{"compound": "mercurous iodide", "space_group": "No. 139", "experiment": "density = 7.7 g/cm³ (tetragonal), a = 4.92, c = 11.6 Å (moschelite)", "method": "HSE06+D3", "crystal density [g cm⁻³]": 7.294, "mean nearest-neighbor separation [Å]": 2.678, "cell length c [Å]": 11.70, "average distance from the I site to the atoms in its nearest-neighbour shell [Å]": 2.732}
{"compound": "potassium indium hydride KInH2", "space_group": "No. 63", "method": "hybrid DFT (HSE06)", "remark": "doubtful: two programs disagree under PBEsol", "crystal density [g cm⁻³]": 2.923, "mean nearest-neighbor separation [Å]": 2.081, "lattice parameter a [Å]": 5.592}
{"compound": "Mg2Zn2SnWO8", "space_group": "No. 12", "method": "DFT (r2SCAN)", "crystal density [g cm⁻³]": 6.316, "mean nearest-neighbor separation [Å]": 1.984, "lattice parameter a [Å]": 10.50, "cell length b [Å]": 6.015, "cell length c [Å]": 6.343, "lattice parameter β (conventional cell) [degrees]": 126.8}
{"compound": "BaGa2S2Se2", "space_group": "No. 66", "method": "DFT (r2SCAN)", "crystal density [g cm⁻³]": 4.255, "mean nearest-neighbor separation [Å]": 2.469, "lattice parameter a [Å]": 6.179, "cell length b [Å]": 11.28, "cell length c [Å]": 11.17, "average distance from the Ga site to its 4 nearest neighbors [Å]": 2.360}
{"compound": "ordered PtAl0.25Ga0.75Ge", "space_group": "No. 215", "system": "+1% strain applied along the [001] axis", "method": "DFT (r2SCAN)", "crystal density [g cm⁻³]": 10.26, "mean nearest-neighbor separation [Å]": 2.569, "shortest bond length from Al to its first coordination sphere [Å]": 2.546, "maximum first-shell bond length around aluminum [Å]": 2.546, "mean ε_trans [%]": -0.440}
{"compound": "Pb2ZnSSe2", "space_group": "No. 44", "method": "DFT (r2SCAN)", "crystal density [g cm⁻³]": 7.447, "mean nearest-neighbor separation [Å]": 2.764, "lattice parameter a [Å]": 3.997, "cell length b [Å]": 5.972, "cell length c [Å]": 12.51, "average distance from the Zn site to its 6 nearest neighbors [Å]": 2.749}
{"compound": "GaAlPBi", "space_group": "Pmm2", "method": "DFT (r2SCAN)", "crystal density [g cm⁻³]": 5.454, "mean nearest-neighbor separation [Å]": 2.497, "lattice parameter a [Å]": 4.154, "cell length b [Å]": 4.158, "cell length c [Å]": 5.935, "average distance from the Bi site to its 4 nearest neighbors [Å]": 2.674}
{"compound": "ZnCdO2", "space_group": "P4/mmm", "method": "DFT (r2SCAN)", "crystal density [g cm⁻³]": 7.528, "mean nearest-neighbor separation [Å]": 2.258, "average distance from Zn to its 6 nearest neighbors [Å]": 2.262, "average distance from Cd to its 6 nearest neighbors [Å]": 2.262}
{"compound": "MgBeSbH", "space_group": "No. 156", "method": "DFT (r2SCAN)", "crystal density [g cm⁻³]": 4.180, "mean nearest-neighbor separation [Å]": 1.888, "lattice parameter a [Å]": 3.939, "cell length c [Å]": 4.614, "average distance from the Sb site to its 3 nearest neighbors [Å]": 2.430}
{"compound": "potassium lithium cadmium telluride KLiCdTe2", "space_group": "No. 156", "method": "DFT (r2SCAN)", "crystal density [g cm⁻³]": 4.274, "mean nearest-neighbor separation [Å]": 2.954, "lattice parameter a [Å]": 4.694, "cell length c [Å]": 8.420, "average distance from the Te site to its 4 nearest neighbors [Å]": 2.879}
{"compound": "Pt2CuLi", "space_group": "Fm-3m", "method": "DFT (r2SCAN)", "crystal density [g cm⁻³]": 14.65, "mean nearest-neighbor separation [Å]": 2.569, "lattice parameter a [Å]": 5.933, "average distance from the Li site to its 8 nearest neighbors [Å]": 2.569}
{"compound": "TeSe7O18", "space_group": "No. 146", "method": "r2SCAN+D3(BJ)", "crystal density [g cm⁻³]": 4.759, "mean nearest-neighbor separation [Å]": 1.737, "cell length c [Å]": 14.09, "average distance from Te to its 4 nearest neighbors [Å]": 1.937, "average distance from Se to its 4 nearest neighbors [Å]": 1.908}